Simulation summary

Calculations on the (110) surface of BaHfZn2 (P4/mmm) (7.5 Å film) with DFT-PBE yield a surface energy σ of 0.67 J m-2.